trigonal BiSbTe2 (P3m1)
functional: PBE+D3(BJ)
formation enthalpy: -0.17 eV per atom

hexagonal MoHfS4 (P-6m2)
functional: r²SCAN
remark: doubtful: it includes the strain energy of another functional's geometry
formation enthalpy: -1.21 eV per atom

Si4GeSn3 (Cmm2)
functional: PET-OMAD-S (machine-learned potential)
formation enthalpy: 0.12 eV per atom

tetragonal CsKSn2Cl6 (P4/mmm)
functional: PET-OMat-S (machine-learned potential)
formation enthalpy: -1.57 eV per atom